compound; space group; system; theory; remark; result
monoclinic hafnium(IV) oxide; -; vacancy-mediated nitrogen diffusion on the oxygen sublattice, charge state +1; RPA+ on r2SCAN's orbitals; this method missed its lab check; ΔE_m ([1 -1 0] direction) 2.35 eV
wurtzite beryllium monoxide; -; calcium hopping between interstitial positions, charge state +2; r²SCAN; r2SCAN's barrier changed by +0.30 eV from the smaller supercell to the larger, so it may not be converged in the cell's size; "migration barrier in the (0 0 1) plane 1.93 eV; three-dimensional diffusion barrier (upper limit) 2.13 eV"
3C-carborundum; -; palladium hopping between interstitial positions, charge state 0; HSE06; this method missed its lab check; migration barrier in all three dimensions 1.94 eV
SrTiO3; -; F migration by the interstitial mechanism, tetragonal, charge -1; RPA+ on HSE06's orbitals; this method missed its lab check; migration barrier in the (1 1 0) plane 0.96 eV
corundum aluminum(III) oxide; -; vacancy-mediated gallium diffusion on the aluminum sublattice, charge state -3; HSE06; -; "energy barrier for three-dimensional migration 2.35 eV; highest solute-jump saddle-point energy E_sp 2.07 eV"
zincblende boron nitride; -; iron hopping between interstitial positions, charge state +2; r²SCAN; At the highest saddle the closed shell isn't the lowest electronic state; energy barrier for three-dimensional migration 3.58 eV
ZnTe; -; Cl migration by the vacancy mechanism, zinc-blende, on Te's site, paired with a vacancy of Te, charge +1; HSE06; this method missed its lab check; migration barrier in all three dimensions 2.02 eV
Ruddlesden-Popper dibarium stannate; No. 139; vacancy-mediated oxygen self-diffusion, ion charge: -2, path: the easiest; HSE06 on a learned potential's paths; -; migration barrier 0.50 eV
ordered ferroelectric hafnium zirconate; -; tantalum hopping between interstitial positions, charge state +2, unpaired electrons: 1; r²SCAN; -; "barrier to migration in the [0 0 1] direction 2.38 eV; two-dimensional migration barrier ΔE_m in the (0 1 0) plane (upper limit) 2.42 eV"
rhombohedral lithium metatantalate; -; vacancy-mediated fluorine diffusion on the oxygen sublattice, charge state +3; HSE06; The guest and the vacancy have formal charges of one sign, so they may repel, and be kept together only by the definition; "energy barrier for three-dimensional migration 1.02 eV; highest solute-jump saddle-point energy E_sp 0.67 eV"
rocksalt titanium(III) nitride; -; helium hopping between interstitial positions; r²SCAN; -; energy barrier for three-dimensional migration 0.80 eV
Ca2Ni7GaP3; I-4m2; Ca migration by the interstitial mechanism, path: the easiest; r2SCAN on a learned potential's paths; -; migration barrier 0.66 eV
wurtzite aluminium nitride; -; magnesium hopping between interstitial positions, charge state +2; RPA+ on r2SCAN's orbitals; this method missed its lab check; migration barrier in the (0 0 1) plane 1.97 eV
SnO2; -; Cl migration by the interstitial mechanism, rutile, charge -1; RPA+ on HSE06's orbitals; this method missed its lab check; ΔE_m ([0 0 1] direction) 0.17 eV
Y8Sn5Sb; No. 82; vacancy-mediated yttrium self-diffusion, path: the easiest; r2SCAN on a learned potential's paths; -; migration barrier 0.69 eV
zincblende gallium monophosphide; -; vacancy-mediated arsenic diffusion on the phosphorus sublattice, charge state +1; HSE06; -; "energy barrier for three-dimensional migration 2.88 eV; highest solute-jump saddle-point energy E_sp 2.52 eV"
ordered zincblende SiGe; -; fluorine hopping between interstitial positions, charge state -1; RPA+ on r2SCAN's orbitals; not checked against measurements; migration barrier in all three dimensions 0.93 eV
tantalum diarsenide; No. 12; vacancy-mediated arsenic self-diffusion, path: the easiest; r2SCAN on a learned potential's paths; -; migration barrier 0.84 eV
cuprite red copper oxide; -; aluminum hopping between interstitial positions, charge state +1; r²SCAN; "The r2SCAN search in the smaller supercell gave a path whose top lies 0.6 eV above this path's highest saddle in that same cell; r2SCAN's barrier changed by +0.35 eV from the smaller supercell to the larger, so it may not be converged in the cell's size; In r2SCAN a form with the displaced host atom further from the guest, or the host further rearranged, lies up to 0.2 eV below the lowest compact form"; energy barrier for three-dimensional migration 0.63 eV
La3Si2; P4/mbm; La migration by the vacancy mechanism, path: the easiest; r2SCAN on a learned potential's paths; -; migration barrier 1.00 eV
eta-Ti4Ni2O; -; vacancy-mediated oxygen self-diffusion, path: the easiest; r2SCAN on a learned potential's paths; -; migration barrier 3.12 eV
monoclinic zirconium(IV) oxide; -; platinum hopping between interstitial positions, charge state +2; HSE06; this method missed its lab check; ΔE_m ([1 0 1] direction) 3.76 eV
cubic antiperovskite Ca3BiN; -; calcium hopping between interstitial positions, ion charge: 2, path: the easiest; r2SCAN on a learned potential's paths; -; migration barrier 0.35 eV
zincblende indium monophosphide; -; tantalum hopping between interstitial positions, charge state +4, unpaired electrons: 1; r²SCAN; -; energy barrier for three-dimensional migration 1.88 eV
ZnO; -; S migration by the vacancy mechanism, wurtzite, on O's site, paired with a vacancy of O, charge +2; RPA+ on HSE06's orbitals; this method missed its lab check; migration barrier in the (0 0 1) plane 1.63 eV
ZrSiO4; -; Ti migration by the interstitial mechanism, zircon-type, charge +2, unpaired electrons: 2; HSE06; this method missed its lab check; ΔE_m ([0 0 1] direction) 0.32 eV
β-gallium sesquioxide; -; bromine hopping between interstitial positions, charge state +1; RPA+ on HSE06's orbitals; this method missed its lab check; ΔE_m ([0 1 0] direction) 0.17 eV
Ti3Pd12Zn; P4/mmm; Pd migration by the interstitial mechanism, path: the easiest; r2SCAN on a learned potential's paths; -; migration barrier 0.27 eV
rocksalt sodium bromide; -; vacancy-mediated sodium self-diffusion, charge state -1; CCSD(T) embedded in RPA+; -; E_m (shortest jump, 4.21 Å) 0.61 eV
MgS; -; S migration by the vacancy mechanism, rock-salt, charge +2; HSE06; not checked against measurements; E_m (shortest jump, 3.68 Å) 1.78 eV
zincblende boron monoarsenide; -; tantalum hopping between interstitial positions, charge state +1; CCSD(T) embedded in RPA+; "HSE06's own value at that k-point differs by 0.32 eV from that with the cell's usual sampling, so the defect's levels disperse or its state differs; The region's orbitals weren't clearly set apart from the rest in both structures, so the two regions may not be alike; The program warned of embedding_orbital_count_uncertain; this method missed its lab check"; migration barrier in all three dimensions 2.94 eV
bixbyite scandium sesquioxide; -; vacancy-mediated hafnium diffusion on the scandium sublattice, charge state -2; r²SCAN; -; "energy barrier for three-dimensional migration 3.19 eV; highest solute-jump saddle-point energy E_sp 3.19 eV"